First-principles data

At the HSE06 hybrid DFT level, orthorhombic Cs2SnF4 (Cmcm) shows a calculated E_g of 2.71 eV.

According to r²SCAN+rVV10, monoclinic Cs2ScTiO3N (P21/m) has a calculated E_g of 2.17 eV.

At the an optimally tuned hybrid with spin-orbit coupling level, tetragonal Lu2MgHfN4 (I4/mmm) shows a calculated E_g of 1.11 eV.

At the r2SCAN meta-GGA level, hexagonal ScCoGe (P-62m) shows a calculated E_g of 0.00 eV.

At the B3LYP level, monoclinic Cu16Zn8ThGe7S32 (Cm) shows a calculated E_g of 1.55 eV.

According to evGW0, nitronium nitrate (nitric anhydride) has a calculated E_g of 6.13 eV.

At the HSE06 hybrid DFT level, α-ZnC2O4·2H2O shows a calculated E_g of 5.06 eV.

According to r2SCAN meta-GGA, orthorhombic Ta2Ga3As (Amm2) has a calculated E_g of 0.00 eV.

According to HSE06 hybrid DFT, Cs3NdO3 (C2/m) (remark: 4f levels left out) has a calculated E_g of 3.32 eV.

At the r2SCAN meta-GGA level, cubic Mg2Cu3Ga (P4132) shows a calculated E_g of 0.00 eV.

According to HSE06 hybrid DFT, Ca10VO4(PO4)5F2 (Pm) has a calculated E_g of 5.63 eV.

According to HSE06 hybrid DFT, cubic BaAl3O(BO3)3 (P213) has a calculated E_g of 6.25 eV.

At the DD-r²SCANH level, rhombohedral ErCuOS (R-3m) (remark: 4f levels left out) shows a calculated E_g of 3.00 eV.

At the DD-r²SCANH with spin-orbit coupling level, monoclinic Cu2Al2SeS3 (C2) shows a calculated E_g of 3.20 eV.

At the r²SCAN+rVV10 level, Sc2AlSbS6 (R-3) shows a calculated E_g of 1.15 eV.

At the HSE06 hybrid DFT level, hexagonal SrMg2N2 (P63/mmc) shows a calculated E_g of 2.58 eV.